Computed values

With r²SCAN+rVV10, we obtain for a sheet of CdNiCl4 (space group C2/m) (2 layers) a largest on-site spin moment of 1.625 μB.